Zr3Fe2Au (space group P4/mmm) | PET-OMat-S (machine-learned potential) | lowest Γ-point phonon frequency excluding acoustic modes (imaginary reported as negative): 47.17 cm-1
Ti3NbCu2 (space group P4/mmm) | DFT-PBEsol | lowest Γ-point phonon frequency excluding acoustic modes (imaginary reported as negative): 101.2 cm-1
La4SeS4 (space group C2/m) | PET-MAD-S 1.6 (machine-learned potential) | lowest Γ-point phonon frequency excluding acoustic modes (imaginary reported as negative): 66.69 cm-1
Ca2CdSeO6 (space group Fm-3m) | DFT-PBEsol | lowest Γ-point phonon frequency excluding acoustic modes (imaginary reported as negative): -240.0 cm-1 | birefringence (ne − no): 0.000
Ni3FePt4 (space group P4/mmm) | DFT-PBEsol | lowest Γ-point phonon frequency excluding acoustic modes (imaginary reported as negative): 56.94 cm-1
HfTiRuCo (space group P4mm) | PET-OMat-S (machine-learned potential) | lowest Γ-point phonon frequency excluding acoustic modes (imaginary reported as negative): 110.9 cm-1
TiTaPt2AlCu3 (space group Pmm2) | EAM (force field) (remark: doubtful: it relaxed to a cell whose proportions differ from the given one's by over 8%) | lowest Γ-point phonon frequency excluding acoustic modes (imaginary reported as negative): 79.69 cm-1
V7InN2 (space group P4/mmm) | MACE-MPA-0 (machine-learned potential) | lowest Γ-point phonon frequency excluding acoustic modes (imaginary reported as negative): 103.2 cm-1
CrTi5ZrN7 (space group R3m) | PET-OMat-S (machine-learned potential) | lowest Γ-point phonon frequency excluding acoustic modes (imaginary reported as negative): 91.84 cm-1
Cs5CoSO2 (space group P4/mmm) | DFT-PBEsol | lowest Γ-point phonon frequency excluding acoustic modes (imaginary reported as negative): 10.88 cm-1
CsPdO6Br (space group P312) | SevenNet-l3i5 (machine-learned potential) | lowest Γ-point phonon frequency excluding acoustic modes (imaginary reported as negative): 41.68 cm-1
USrO4 (space group R-3m) | DFT-PBEsol | lowest Γ-point phonon frequency excluding acoustic modes (imaginary reported as negative): 123.5 cm-1 | ε∞ (isotropic average): 6.212 | orientationally averaged refractive index in the long-wavelength limit: 2.492 | birefringence (ne − no): -0.399
EuPtAl2 (space group Cmcm) | PET-OMat-S (machine-learned potential) | lowest Γ-point phonon frequency excluding acoustic modes (imaginary reported as negative): 73.04 cm-1
NbPt (space group P2/m) | DFT-PBEsol | lowest Γ-point phonon frequency excluding acoustic modes (imaginary reported as negative): 91.36 cm-1 | spectral reflectance at 589 nm: 59.48 % | n(589 nm): 3.542 | k (589 nm): 3.787 | n(193 nm): 1.517 | k (193 nm): 2.540
Pt2Si (space group Fm-3m) | DFT-PBEsol | lowest Γ-point phonon frequency excluding acoustic modes (imaginary reported as negative): 164.0 cm-1
Hg2Zn3Se3Te2 (space group Cm) | MACE-MPA-0 (machine-learned potential) | lowest Γ-point phonon frequency excluding acoustic modes (imaginary reported as negative): 25.05 cm-1
Ag2Zn3In3 (space group R32) | DFT-HSE06 | lowest Γ-point phonon frequency excluding acoustic modes (imaginary reported as negative): 14.99 cm-1
TiMoNiCo5 (space group Pmm2) | PET-OMat-S (machine-learned potential) | lowest Γ-point phonon frequency excluding acoustic modes (imaginary reported as negative): 143.0 cm-1
Ba2WAlO6 (space group Fm-3m) | PET-MAD-S 1.6 (machine-learned potential) | lowest Γ-point phonon frequency excluding acoustic modes (imaginary reported as negative): 155.4 cm-1
Rb2NaFeBr6 (space group Fm-3m) | DFT-PBEsol (remark: not the ground state) | lowest Γ-point phonon frequency excluding acoustic modes (imaginary reported as negative): -28.97 cm-1
Nb6WFe (space group Amm2) | PET-OMat-S (machine-learned potential) | lowest Γ-point phonon frequency excluding acoustic modes (imaginary reported as negative): 127.6 cm-1
Pd6Cu2B (space group Fm-3m) | MACE-MPA-0 (machine-learned potential) | lowest Γ-point phonon frequency excluding acoustic modes (imaginary reported as negative): 48.03 cm-1
Ni2CoAl4 (space group R-3m) | EAM (force field) | lowest Γ-point phonon frequency excluding acoustic modes (imaginary reported as negative): 84.48 cm-1
V3Cr2Al (space group P4/mmm) | DFT-HSE06 | lowest Γ-point phonon frequency excluding acoustic modes (imaginary reported as negative): 113.5 cm-1
Sc2GaAlN4 (space group I-4), uniaxially strained by +1.5% along [110] | DFT-r2SCAN | lowest Γ-point phonon frequency excluding acoustic modes (imaginary reported as negative): 231.5 cm-1 | ε∞ (isotropic average): 5.703 | orientationally averaged refractive index in the long-wavelength limit: 2.388
V4C2GaSn (space group P-6m2) | DFT-HSE06 | lowest Γ-point phonon frequency excluding acoustic modes (imaginary reported as negative): 89.50 cm-1
Hg2SnGeSb3P (space group P1) | PET-MAD-S 1.6 (machine-learned potential) | lowest Γ-point phonon frequency excluding acoustic modes (imaginary reported as negative): 20.39 cm-1
Li2MnGeSe4 (space group I-42m) | DFT-PBEsol | lowest Γ-point phonon frequency excluding acoustic modes (imaginary reported as negative): 59.11 cm-1
BaPbPCl (space group R3m) | optB88-vdW | lowest Γ-point phonon frequency excluding acoustic modes (imaginary reported as negative): 62.11 cm-1
CH3SiNO (space group Pnma), at 4 gigapascals | rVV10 | lowest Γ-point phonon frequency excluding acoustic modes (imaginary reported as negative): 73.52 cm-1
CoRuNi2Si4 (space group P4mm) | PET-OMat-S (machine-learned potential) | lowest Γ-point phonon frequency excluding acoustic modes (imaginary reported as negative): 109.4 cm-1
MgZn2O3 (space group P3m1) | DFT-r2SCAN | lowest Γ-point phonon frequency excluding acoustic modes (imaginary reported as negative): 57.27 cm-1 | ε∞ (isotropic average): 3.719 | orientationally averaged refractive index in the long-wavelength limit: 1.928